Computed values

With PBEsol on r2SCAN geometries, we obtain for one impact of a neutral 15 eV Ar atom on bare (1̄11)-oriented monoclinic HfO₂ surface (incident along the normal, aimed at a point 0.1 Å from the middle of the widest gap between the top atoms, on a line that passes 0.30 Å from O 2.0 Å below the top and 1.78 Å from Hf 1.5 Å below the top, slab at 0 K, at the moment of the greatest force on the projectile) (remark: not checked against measurements; one trajectory, not a mean) a potential energy U, with U = 0 for the slab at rest and the projectile infinitely far away of 9.50 eV.

With PBEsol on r2SCAN geometries, we obtain for one impact of a neutral 25 eV H atom on adsorbate-free W(110) (θi = 0° from the normal, aim point 0.1 Å off the topmost W, impact parameter b = 0.10 Å (top W) and 1.48 Å (W, 2.1 Å deep), T_slab = 0 K, at peak projectile force F_max) (remark: not checked against measurements; one trajectory, not a mean; leaves out the loss to the electrons, which may be larger) a potential energy U, with U = 0 for the slab at rest and the projectile infinitely far away of 24.66 eV.

With r2SCAN+rVV10 on r2SCAN geometries, we obtain for one impact of a neutral 50 eV Ar atom on clean Si(100) surface with the p(2×2) buckled-dimer reconstruction (incident at 55° from the normal, on a line that passes 0.80 Å from Si at the top and 1.31 Å from Si 1.4 Å below the top, slab at 0 K, at the moment of the greatest force on the projectile) (remark: not checked against measurements; one trajectory, not a mean) a potential energy U, with U = 0 for the slab at rest and the projectile infinitely far away of 12.89 eV.

With RPBE on r2SCAN geometries, we obtain for one impact of a neutral 4 eV Xe atom on bare Pt(111) (incident at 45° from the normal, on a line that passes 1.31 Å from Pt at the top and 1.61 Å from Pt at the top, slab at 0 K, at the moment of the greatest force on the projectile) (remark: not checked against measurements; one trajectory, not a mean) a potential energy U, with U = 0 for the slab at rest and the projectile infinitely far away of 2.29 eV.

With r2SCAN+rVV10 on r2SCAN geometries, we obtain for one impact of a neutral 14 eV Ar atom on (0001) facet of a graphite crystal (incident angle 45° (0° = normal), undeflected path 1.42 Å from one C and 0.43 Å from a second, both in the topmost layer, sample at 0 K, frame with the highest force on the projectile) (remark: not checked against measurements; one trajectory, not a mean) a potential energy U, with U = 0 for the slab at rest and the projectile infinitely far away of 4.14 eV.